Al3BN2P2 (space group P3m1, #156) | DFT-PBEsol | density of states within about 0.4 eV of the Fermi level 0.105 states/eV per atom
La-Rh-Co-Ga compound LaRh2CoGa4 (space group R-3m, #166), neutral rhodium self-interstitial (Rh_i), 32-atom simulation cell | DFT-r2SCAN | density of states within about 0.4 eV of the Fermi level 0.485 states/eV per atom
tantalum molybdenum carbide (Ta6MoC7) (space group C2/m, #12), scandium-for-tantalum substitution (Sc_Ta) (site 1 of 3), 1 of 18 replaced | DFT-PBEsol | density of states within about 0.4 eV of the Fermi level 0.331 states/eV per atom
L12 Fe3Ga (space group Pm-3m), Ti substituting for Ga, 25% Ti | DFT-PBEsol (remark: doubtful) | density of states within about 0.4 eV of the Fermi level 0.893 states/eV per atom | spin polarisation near the Fermi level -29.25 % | net spin moment of the cell 25.47 μB | largest spin moment on one atom 2.231 μB
Hf3Zr3AuSb2 (space group P31m), As substituting for Sb, 1 in 6 | DFT-r2SCAN | density of states within about 0.4 eV of the Fermi level 0.578 states/eV per atom
Sc-Ni-In compound Sc3Ni8In (space group P3m1, #156), neutral nickel vacancy (V_Ni) (site 1 of 4), 36-atom simulation cell | vdW-DF3-opt1 | density of states within about 0.4 eV of the Fermi level 0.814 states/eV per atom
hafnium titanium telluride (HfTiTe4) (space group P2/m, #10) | r2SCAN+SOC | density of states within about 0.4 eV of the Fermi level 0.394 states/eV per atom
Ca3In3Sn2 (space group Cmcm) | DFT-r2SCAN | density of states within about 0.4 eV of the Fermi level 0.469 states/eV per atom
HfSnS2Te2 (space group P-3m1, #164), neutral tellurium vacancy (V_Te), 24-atom simulation cell | rVV10 | density of states within about 0.4 eV of the Fermi level 0.390 states/eV per atom
barium manganese rhodium phosphide (BaMnRhP2) (space group I-4m2, #119), neutral phosphorus vacancy (V_P), 25-atom simulation cell | DFT-r2SCAN | density of states within about 0.4 eV of the Fermi level 0.600 states/eV per atom | spin polarisation near the Fermi level -1.36 % | net spin moment of the cell 10.24 μB | largest spin moment on one atom 3.491 μB
Ta3Co4Ge2Si2 (space group Immm, #71) | HSE12s | density of states within about 0.4 eV of the Fermi level 0.313 states/eV per atom
Mn2Pd3Au6 (space group C2/m) | DFT-PBEsol | density of states within about 0.4 eV of the Fermi level 0.392 states/eV per atom | spin polarisation near the Fermi level -24.08 % | largest spin moment on one atom 4.007 μB
Ca-Zn-Al compound CaZnAl (space group C2/m, #12), neutral oxygen interstitial (O_i), 36-atom simulation cell | DFT-HSE06 | density of states within about 0.4 eV of the Fermi level 0.378 states/eV per atom
barium copper tin antimonide (Ba2Cu4SnSb3) (space group P-4m2, #115) | DFT-r2SCAN | density of states within about 0.4 eV of the Fermi level 0.324 states/eV per atom
Hf4SnC2As (space group P-6m2, #187), neutral arsenic vacancy (V_As), 32-atom simulation cell | DFT-r2SCAN (remark: doubtful: the average over energy may be far from the value at the Fermi level itself, and can even change the other way) | density of states within about 0.4 eV of the Fermi level 0.292 states/eV per atom
Ba-Cu-Ga compound Ba2CuGa7 (space group P4mm, #99), neutral barium self-interstitial (Ba_i), 30-atom simulation cell | DFT-PBEsol | density of states within about 0.4 eV of the Fermi level 0.330 states/eV per atom
barium hafnium indium oxide (Ba3Hf2InO9) (space group P-3m1, #164) | DFT-HSE06 | density of states within about 0.4 eV of the Fermi level 0.603 states/eV per atom
Mg-Sc-Au-Al compound Mg2ScAu4Al (space group R-3m, #166) | DFT-HSE06 | density of states within about 0.4 eV of the Fermi level 0.304 states/eV per atom
Ag7In3 (space group P-1), neutral Ag vacancy (site 1 of 4), 30-atom cell | DFT (LDA) | density of states within about 0.4 eV of the Fermi level 0.308 states/eV per atom
Sr-Mg-Ir-Sn compound Sr2MgIr4Sn3 (space group P-4m2, #115) | DFT-r2SCAN | density of states within about 0.4 eV of the Fermi level 0.391 states/eV per atom
Rh-Zn compound RhZn15 (space group P312, #149) | DFT-HSE06 | density of states within about 0.4 eV of the Fermi level 0.197 states/eV per atom
Mn-Fe-Pt-Ni compound MnFePtNi (space group Imm2, #44), copper-for-nickel substitution (Cu_Ni), 1 of 8 replaced | DFT-PBEsol | density of states within about 0.4 eV of the Fermi level 1.275 states/eV per atom | spin polarisation near the Fermi level -0.79 % | net spin moment of the cell 0.466 μB | largest spin moment on one atom 2.786 μB
lanthanum gold silver silicide (La2Au3AgSi4) (space group P-4m2, #115), palladium-for-gold substitution (Pd_Au) (5-fold site), 1 of 12 replaced | DFT-HSE06 | density of states within about 0.4 eV of the Fermi level 0.276 states/eV per atom
Mg-Pt-Sn compound MgPtSn (space group P-62m, #189), nickel-for-platinum substitution (Ni_Pt) (next to 3 Mg and 6 Sn), 1 of 9 replaced | r2SCAN+rVV10 | density of states within about 0.4 eV of the Fermi level 0.324 states/eV per atom